DFT results

## Sr2MnO2Cl2 (I4/mmm), ε_[001] = +1.6%, uniaxial
PBEsol+SOC results
magnetic moment per atom: 0.66 μ_B/atom